- PbSnSSe (space group R3m), +0.8% biaxial strain in the (0001) plane: PBE+SOC energy relative to the unstrained cell 0.868 meV/atom, mean in-plane stress, positive in tension 0.567 GPa
- MgHgZn2O4 (space group P3m1, No. 156), +6.75% shear deformation between [0001] and [1-100]: PET-OMAD-S (machine-learned potential) energy relative to the unstrained cell 3.717 meV/atom, shear stress 1.479 GPa
- TiWO5 (space group Amm2, No. 38), uniaxial [001] strain of +4.5%: PET-OMat-S (machine-learned potential) energy relative to the unstrained cell 17.47 meV/atom, uniaxial stress, positive in tension 8.881 GPa
- Ta3Nb3V2N8 (space group P3m1), -2.4% biaxial strain in the (0001) plane: MACE-MPA-0 (machine-learned potential) energy relative to the unstrained cell 26.40 meV/atom, mean in-plane stress, positive in tension -17.57 GPa
- Ga5Al2P2As5 (space group R3m), -1.5% uniaxial strain along [1-100]: PET-MAD-S 1.6+D3(BJ) (machine-learned potential) energy relative to the unstrained cell 1.806 meV/atom, uniaxial stress, positive in tension -1.727 GPa
- MnFe3Ni4 (space group P2/m, No. 10), (001)-plane biaxial strain: +0.75%: MEAM (force field) energy relative to the unstrained cell 1.231 meV/atom, mean in-plane stress, positive in tension 2.234 GPa
- SiGe (space group Pmma, No. 51), +3.6% axial strain along [001] at fixed cross-section: GGA-PBE energy relative to the unstrained cell 10.80 meV/atom, uniaxial stress, positive in tension 4.401 GPa
- HgZnS2 (space group P3m1, No. 156), +6.75% shear deformation between [1-100] and [11-20]: Stillinger-Weber (force field) energy relative to the unstrained cell 9.428 meV/atom, shear stress 1.884 GPa
- PtNiSi (space group F-43m), +3% biaxial strain in the (110) plane, other dimensions held: GGA-PBEsol (remark: doubtful) energy relative to the unstrained cell 30.31 meV/atom
- Ru5Rh (space group Pmm2, No. 25), +4.5% axial strain along [100] at fixed cross-section: PET-OMAD-S (machine-learned potential) energy relative to the unstrained cell 41.98 meV/atom, uniaxial stress, positive in tension 20.95 GPa
- NbW3S8 (space group Pmm2, No. 25), (010)-plane biaxial strain: -1%: PBE+D3(BJ) energy relative to the unstrained cell 3.348 meV/atom, mean in-plane stress, positive in tension -2.986 GPa
- AlB2-type ThAl2, +2.4% axial strain along [0001] at fixed cross-section: MACE-MPA-0 (machine-learned potential) energy relative to the unstrained cell 3.803 meV/atom, uniaxial stress, positive in tension 2.224 GPa
- Ge3Si3N8 (space group P-6, No. 174), (0001)-plane biaxial strain: -1%: PET-OMat-S (machine-learned potential) energy relative to the unstrained cell 3.312 meV/atom, mean in-plane stress, positive in tension -4.573 GPa
- D022 TaAl3 (space group I4/mmm), +2% uniaxial strain along [001]: EAM (force field) energy relative to the unstrained cell 1.088 meV/atom, uniaxial stress, positive in tension 1.102 GPa
- Ga3AlAs3Sb (space group Cm, No. 8), uniaxial [001] strain of -1.6%: GFN1-xTB (tight binding) energy relative to the unstrained cell 1.437 meV/atom, uniaxial stress, positive in tension -1.152 GPa
- Co2Ni3Si10 (space group Immm, No. 71), +3% axial strain along [100] at fixed cross-section: GGA-PBEsol energy relative to the unstrained cell 9.922 meV/atom, uniaxial stress, positive in tension 8.213 GPa
- InAl3As4 (space group Cm, No. 8), uniaxial [001] strain of +2%: GGA-PBEsol energy relative to the unstrained cell 2.769 meV/atom, uniaxial stress, positive in tension 1.894 GPa
- stannite-type Cu2ZnSnS4, uniaxial [001] strain of -2%: MACE-MPA-0 (machine-learned potential) energy relative to the unstrained cell 1.004 meV/atom, uniaxial stress, positive in tension -0.780 GPa
- InGa3N4 (space group P63mc, No. 186), +3.38% shear deformation between [1-100] and [0001]: GGA-PBEsol energy relative to the unstrained cell 3.385 meV/atom, shear stress 2.612 GPa
- Ga3PSb2 (space group Imm2, No. 44), (010)-plane biaxial strain: -1.2%: r²SCAN energy relative to the unstrained cell 3.353 meV/atom, mean in-plane stress, positive in tension -1.701 GPa
- CsRbHfF6 (space group P3m1, No. 156), uniaxial [11-20] strain of +3%: GGA-PBE energy relative to the unstrained cell 1.321 meV/atom, uniaxial stress, positive in tension 0.695 GPa
- NaSi2N3 (space group Cmc21, No. 36), +2.25% shear deformation between [100] and [001]: PET-OMAD-S (machine-learned potential) energy relative to the unstrained cell 1.379 meV/atom, shear stress 1.869 GPa
- In3PAsSb (space group Imm2, No. 44), (100)-plane biaxial strain: -0.75%: AM05 energy relative to the unstrained cell 1.007 meV/atom, mean in-plane stress, positive in tension -0.751 GPa
- PbHfS3 (space group Pnma, No. 62), uniaxial [010] strain of -1%: GGA-PBEsol energy relative to the unstrained cell 0.773 meV/atom, uniaxial stress, positive in tension -1.049 GPa